DFT results

DFT-PBE run on Fe6Co5Ni [Cmmm], -1% biaxial strain parallel to (100) finished: lattice constant a = 5.756 Å, lattice constant b = 16.79 Å, lattice constant c = 2.835 Å, density = 8.345 g/cm³, mean distance to the nearest neighbour = 2.452 Å, shortest distance from Ni to its first shell of neighbours = 2.470 Å
DFT (LDA) run on Al3GaO6 [R3], at a pressure of 4 GPa finished: volume = 8.6 Å³ per atom
DFT-r2SCAN run on Ti8C5 [R-3m], -1.5% biaxial strain parallel to (0001) finished: density of states within about 0.4 eV of the Fermi level = 0.464 states/eV per atom, energy relative to the unstrained cell = 8.239 meV/atom, mean in-plane stress, positive in tension = -7.020 GPa
DFT-r2SCAN run on LiOH [P4/nmm], +2% biaxial strain in the (001) plane finished: mean electron mass = 0.65 electron masses
r2SCAN+D3(BJ) run on W3MoSe3Te5 [Pm] finished: density of states within about 0.4 eV of the Fermi level = 0.222 states/eV per atom
PBE+D3(BJ) run on WMo2VS8 [Pm] finished: volume = 17.1 Å³ per atom
r2SCAN+rVV10 run on WSSe, free-standing 2D crystal (remark: doubtful) finished: ionization potential = 5.71 eV
vdW-DF2 run on PdCd3 [Pm-3m], uniaxial strain ε = +3% along [001] finished: density of states within about 0.2 eV of the Fermi level = 0.333 states/eV per atom, mean Fermi velocity = 11.20 10⁵ m/s, energy relative to the unstrained cell = 1.515 meV/atom, uniaxial stress, positive in tension = 0.760 GPa
SevenNet-l3i5 (machine-learned potential) run on BaCaZr2O6 [Amm2] (remark: without LO-TO splitting) finished: top optical phonon = 738 cm⁻¹
revPBE+D3(BJ) run on NaAgO [F-43m] (remark: doubtful: it includes the strain energy of another functional's geometry) finished: energy relative to the I4/mmm structure = 225.4 meV/atom
MACE-MPA-0 (machine-learned potential) run on MnFeCo [Fmm2] finished: shear modulus (Hill average) = 66.97 GPa, Young's modulus (Hill average) = 162.5 GPa, highest zone-centre vibration of the computed cell = 195.9 cm⁻¹, Poisson's ratio (Hill average) = 0.213, longitudinal speed of sound in a polycrystal = 4.679 km/s, transverse speed of sound in a polycrystal = 2.824 km/s
DFT-HSE06 run on rhombohedral lanthanum manganese oxide, ferromagnetic order finished: net moment = 0.80 μB per atom
PET-OMat-S (machine-learned potential) run on LiCuS [P-42m] finished: volume = 14.4 Å³ per atom
PET-OMat-S (machine-learned potential) run on Fe4O3S3 [R32] (remark: not the ground state) finished: elastic constant C11 = 109.4 GPa, elastic constant C12 = 107.7 GPa, elastic constant C13 = 51.37 GPa, elastic constant C33 = 104.3 GPa, elastic constant C44 = 29.53 GPa
DFT-HSE06 run on PbGeMo2Te6 [R3] finished: net moment = 0.42 μB per atom
MACE-MPA-0+D3(BJ) (machine-learned potential) run on InGaPAs [Pmm2], -0.75% biaxial strain in the (001) plane finished: volume = 24.2 Å³ per atom
DFT-r2SCAN run on Cu3PS4 [Pm], -1.6% biaxial strain in the (001) plane finished: longest distance from Cu to its first shell of neighbours = 2.356 Å, strain normal to the (001) plane = 1.505 %
DFT (LDA) run on stannous oxide, free-standing 2D crystal, +2% uniaxial strain along the shortest lattice vector finished: calculated band gap = 2.93 eV
SevenNet-0 (machine-learned potential) run on MgZn3S2Se2 [P3m1], +2% uniaxial strain along [1-100] finished: volume = 22.9 Å³ per atom
DFT-PBE run on Ba2ZrTiO6 [P4/mmm], -4.5% biaxial strain parallel to (001) finished: mean in-plane stress, positive in tension = -18.22 GPa
DFT-PBE run on Sn5Si6 [C2/c], at 8 GPa finished: density of states within about 0.4 eV of the Fermi level = 0.436 states/eV per atom
MACE-MPA-0 (machine-learned potential) run on scandium orthoniobate [Cmmm] finished: lowest optical phonon at the zone centre (negative if imaginary) = -143.7 cm⁻¹
MS2 run on Ga4Te3S [P3m1], -3% biaxial strain in (0001), no Poisson relaxation finished: calculated band gap = 0.62 eV
GFN1-xTB (tight binding) run on Al2AsP [P3m1], +1.5% biaxial strain parallel to (10-10) finished: lowest optical phonon at the zone centre (negative if imaginary) = 68.84 cm⁻¹